Calculated properties

compound & space group & case & method & remark & result \\
\hline
Bi(OH)Te·2H$_2$O & Cm & - & optB86b-vdW & - & formation enthalpy -0.88 eV per atom \\
Pd$_3$Ni$_5$O$_{12}$ & R3 & - & r2SCAN+U & the magnetic order is undecided & site magnetic moment (max.) 1.66 μ_B; saturation magnetization 0.00 T; energy gain of the FM state over the most stable alternative spin configuration -3 meV per magnetic atom \\
Bi2SbAsO8 & P-1 & - & HSE & - & calculated minimum vertical gap between the valence and conduction bands 4.29 eV \\
Ba$_3$Si$_4$P$_6$ & P2$_1$/m & - & r2SCAN+rVV10 & - & formation enthalpy -0.83 eV per atom \\
InF2 & Fm-3m & - & r2SCAN+rVV10, from the Fermi surface & - & mean plasma frequency 3.79 eV \\
Al$_9$BeBO$_{16}$ & R3m & - & r²SCAN & - & formation enthalpy -3.15 eV per atom \\
Nb$_2$Ti$_2$C$_3$Cl$_2$ & P$\bar{3}$m1 & - & PBEsol with the coupling to phonons & - & Sommerfeld constant γ 10.24 mJ/(mol K²) \\
CoBiTe & P2$_1$3 & - & r2SCAN+rVV10 & - & atomic volume 21.3 Å3/atom \\
ordered Sn$_{0.5}$Ge$_{0.5}$S(021) surface & Pmn2$_1$ & - & r2SCAN+rVV10 & - & γ$_{surf}$ 0.38 J/m2 \\
WMoTe4 & P-6m2 & temperature: 900, bands: hse06, carriers: electrons, doping: 19 & strained cells' stresses (r2SCAN+rVV10) & - & longitudinal elastic modulus (AMSET input) 81 GPa \\
SnSbTe & P3m1 & - & HSE & - & calculated minimum vertical gap between the valence and conduction bands 0.50 eV \\
V$_2$Nb$_5$Si & I4/mcm & - & r²SCAN & - & density ρ 7.51 g/cm^3; E$_{compound}$ − E$_{competing}$ phases 117 meV per atom; cohesion energy 5.91 eV per atom; density of states at the Fermi energy 0.66 per eV per atom \\
Nb2B & I4/m & - & r²SCAN & - & elastic shear modulus 133 GPa; Young modulus 333 GPa \\
W$_3$Mg$_3$Si$_4$O$_{10}$S$_6$F$_2$ & P1 & - & DD-r2SCANH with spin-orbit coupling & - & difference between the lowest direct and fundamental band gaps (E$_{dir}$ − E$_g$) in DD-r2SCANH 0.31 eV \\
Sb$_2$As & P$\bar{3}$m1 & - & r2SCAN+rVV10 & - & elastic shear modulus 34 GPa; Young modulus 87 GPa \\
V$_2$SiAs & P$\bar{6}$m2 & - & r²SCAN & - & net spin moment 0.00 μB/atom \\